Computed values

Task: estimate the RPBE//rev-vdW-DF2 result for the reaction Ru(dmpd)2(g) + 3 CH3CH(CH3)OH(g) → Ru(s) + 3 CH3C(CH3)O(g) + 7 C2H4(g) (dmpd: 2,4-dimethylpentadienyl) (remark: this method missed its lab check, putting depositions too far uphill).
Answer: reaction energy from total electronic energies 2.51 eV, reaction Gibbs energy at 200 °C with all gaseous species at partial pressures of 1 bar -3.22 eV, reaction Gibbs energy at 300 °C with all gaseous species at partial pressures of 1 bar -4.28 eV and reaction Gibbs energy at 400 °C with all gaseous species at partial pressures of 1 bar -5.33 eV

Q: What does r2SCAN+rVV10//rev-vdW-DF2 give for the Mo(C6H6)2/(CH3)3CNH2 process for Mo, Mo(C6H6)2(g) + 3 (CH3)3CNH2(g) → Mo(s) + 3 CH3CN(g) + 9 C2H4(g) (remark: this method missed its lab check, putting depositions too far uphill)?
A: The reaction energy from total electronic energies is 10.23 eV, the reaction Gibbs energy at 200 °C with all gaseous species at partial pressures of 1 bar is 2.71 eV, the reaction Gibbs energy at 300 °C with all gaseous species at partial pressures of 1 bar is 1.32 eV and the reaction Gibbs energy at 400 °C with all gaseous species at partial pressures of 1 bar is -0.06 eV.

Task: estimate the optB88-vdW//rev-vdW-DF2 result for the reaction TiF4(g) + 3/2 Si2Cl6(g) + 9/2 H2(g) → TiSi2(s) + SiF4(g) + 9 HCl(g) (remark: this method missed its lab check, putting depositions too far uphill).
Answer: reaction energy from total electronic energies 6.30 eV, reaction Gibbs energy at 200 °C with all gaseous species at partial pressures of 1 bar 4.28 eV, reaction Gibbs energy at 300 °C with all gaseous species at partial pressures of 1 bar 3.86 eV and reaction Gibbs energy at 400 °C with all gaseous species at partial pressures of 1 bar 3.45 eV

Q: What does optB88-vdW//rev-vdW-DF2 give for the reaction IrH(CO)4(g) + 9/2 O3(g) → Ir(s) + 4 CO2(g) + 9/2 O2(g) + 1/2 H2O(g) (remark: this method missed its lab check, putting depositions too far uphill)?
A: The reaction energy from total electronic energies is -17.41 eV, the reaction Gibbs energy at 200 °C with all gaseous species at partial pressures of 1 bar is -19.20 eV, the reaction Gibbs energy at 300 °C with all gaseous species at partial pressures of 1 bar is -19.61 eV and the reaction Gibbs energy at 400 °C with all gaseous species at partial pressures of 1 bar is -20.01 eV.

Q: What does RPBE//rev-vdW-DF2 give for the reaction Co(EtCp)2(g) + 4 SiH3Cl(g) → CoSi2(s) + 2 cyclo[C(CHCH3)CHCHCHCH](g) + 2 SiCl2(g) + 7 H2(g) (remark: this method missed its lab check, putting depositions too far uphill)?
A: The reaction energy from total electronic energies is 2.81 eV, the reaction Gibbs energy at 200 °C with all gaseous species at partial pressures of 1 bar is -1.37 eV, the reaction Gibbs energy at 300 °C with all gaseous species at partial pressures of 1 bar is -2.12 eV and the reaction Gibbs energy at 400 °C with all gaseous species at partial pressures of 1 bar is -2.89 eV.

Q: What does r2SCAN+rVV10//rev-vdW-DF2 give for the reaction MoCl5(g) + 13/4 SiH3Cl(g) → MoSi2(s) + 5/4 SiCl4(g) + 13/4 H2(g) + 13/4 HCl(g) (remark: this method missed its lab check, putting depositions too far uphill)?
A: The reaction energy from total electronic energies is -2.65 eV, the reaction Gibbs energy at 200 °C with all gaseous species at partial pressures of 1 bar is -4.35 eV, the reaction Gibbs energy at 300 °C with all gaseous species at partial pressures of 1 bar is -4.67 eV and the reaction Gibbs energy at 400 °C with all gaseous species at partial pressures of 1 bar is -4.99 eV.

Q: What does optB88-vdW//rev-vdW-DF2 give for the reaction Rh(CH2CHCHCH2)Cp(g) + 1/2 CH3OH(g) → Rh(s) + CH2CHCHCH2(g) + 1/2 HCHO(g) + 5/2 C2H2(g) + 1/2 H2(g) (remark: this method missed its lab check, putting depositions too far uphill)?
A: The reaction energy from total electronic energies is 5.43 eV, the reaction Gibbs energy at 200 °C with all gaseous species at partial pressures of 1 bar is 2.66 eV, the reaction Gibbs energy at 300 °C with all gaseous species at partial pressures of 1 bar is 2.15 eV and the reaction Gibbs energy at 400 °C with all gaseous species at partial pressures of 1 bar is 1.65 eV.

Task: estimate the RPBE//rev-vdW-DF2 result for the reaction Ni(iPr-amd)2(g) + Si2H6(g) → NiSi2(s) + 2 CH3CH(CH3)NCCH2(g) + 2 CH3CN(g) + C2H2(g) + 7 H2(g) (iPr-amd: N,N'-diisopropylacetamidinate) (remark: this method missed its lab check, putting depositions too far uphill).
Answer: reaction energy from total electronic energies 5.46 eV, reaction Gibbs energy at 200 °C with all gaseous species at partial pressures of 1 bar -2.79 eV, reaction Gibbs energy at 300 °C with all gaseous species at partial pressures of 1 bar -4.21 eV and reaction Gibbs energy at 400 °C with all gaseous species at partial pressures of 1 bar -5.65 eV